First-principles data

| formula | symmetry | system | method | remark | result |
|---|---|---|---|---|---|
| Fe<sub>5</sub>Ni<sub>6</sub>Cu | Cmmm | (010) surface, 5.3 Å film | r2SCAN | - | electronic DOS in a window of about ±0.2 eV centered on the Fermi energy 0.883 states/eV per atom; spin polarization around the Fermi energy -62.49 %; max. atomic spin moment m<sub>s</sub> 3.328 Bohr magnetons |
| MgAuSb | F-43m | (110) surface, 13.7 Å film | SevenNet-l3i5 (machine-learned potential) | - | surface energy 0.40 J m⁻² |
| Pt<sub>2</sub>AgZn<sub>2</sub> | P4/mbm | - | PBEsol | - | volume 15.2 Å^3/atom |
| aluminum nitride | - | - | HSE06 | - | directional harmonic mean hole mass ⟨1/m<sub>h</sub>*⟩⁻¹ 0.676 m0; median energy of optical transitions 10.54 eV |
| Ag<sub>5</sub>Cu<sub>3</sub> | P4mm | - | HSE06 | - | electronic DOS in a window of about ±0.4 eV centered on the Fermi energy 0.240 states/eV per atom |
| Al<sub>2</sub>BPAs<sub>2</sub> | P3m1 | (11-20) surface, 9.4 Å film | HISS+SOC | - | computed smallest direct gap 1.493 eV |
| CeIrAlH<sub>2</sub> | P6<sub>3</sub>/mmc | neutral C<sub>i</sub> defect, 30-atom cell, from the pure elements | MACE-MPA-0 (machine-learned potential) | - | defect formation energy 1.47 eV |
| RhTe<sub>6</sub>I<sub>3</sub> | R-3c | Ni<sub>Rh</sub> defect, 1 in 4 | HSE06 | doubtful | computed widest gap in the density of states around E<sub>F</sub> 0.746 eV |
| LaCuOTe | P4/nmm | Cl substituting for Te, 1 in 8 | r2SCAN | - | average distance from the impurity site to the 4 nearest atoms 3.233 Å; relative change in volume per atom 3.251 % |
| MgZnIn | P-6m2 | (11-20) surface, 13.9 Å film | rVV10 | - | computed energy band gap 0.00 eV |
| double perovskite NaLa<sub>2</sub>RuO<sub>6</sub> | - | Ca<sub>Na</sub> defect, 1 in 4 | optB88-vdW | not the ground state | total spin moment per cell 11 Bohr magnetons; max. atomic spin moment m<sub>s</sub> 1.771 Bohr magnetons |
| In<sub>2</sub>SnTeO<sub>8</sub> | Cmmm | - | HSE06 | - | computed energy band gap 2.45 eV |
| AgSnBi | R-3m | (11-20) surface, 6.7 Å film | r2SCAN | - | average nearest-neighbor distance 2.816 Å; geometric slab thickness excluding atomic radii 4.682 Å; minimum distance between any two atoms 2.666 Å |
| InGa<sub>5</sub>As<sub>4</sub>Sb<sub>2</sub> | P3m1 | neutral As<sub>Ga</sub> defect (site 2 of 5), 36-atom cell | MS0 | - | computed E<sub>LUMO</sub> − E<sub>HOMO</sub> 0.000 eV |
| MgHgS<sub>2</sub> | Pmc2<sub>1</sub> | (110) surface, 10.6 Å film | HSEsol | - | computed smallest direct gap 2.544 eV |
| Li<sub>3</sub>Lu<sub>3</sub>Se<sub>5</sub>S | Cm | - | PET-MAD-S 1.6 (machine-learned potential) | - | volume 21.6 Å^3/atom |